With r2SCAN ΔSCF, we obtain for the point defect Ir_Al in aluminium nitride (charge +2, atom: Al with 4 N at 1.86 to 1.95 Å, 3.0 Å from the defect) (remark: such values missed their lab check, which had only other elements) an Al 2p core-level binding energy shift from the defect-free crystal of 1.04 eV, an initial-state contribution to the Al 2p core-level shift relative to the perfect crystal of 1.09 eV and a final-state relaxation contribution to the Al 2p BE shift from the perfect-lattice value of -0.05 eV. Calculations on a freestanding (001)-oriented monoclinic HfO2 (P21/c) thin film with a thickness of 6 cation layers (26 Å² surface cell, 2 HCl added to each of the top and bottom faces) with HSE06 on r2SCAN+rVV10 geometries (remark: not checked against measurements; sensitive to the arrangement of H; the k-mesh can miss a band edge) yield an ionisation potential averaged over the two faces of 8.71 eV, a χ (mean of both faces) of 3.95 eV and a calculated band-gap energy (counting any surface states) of 4.77 eV.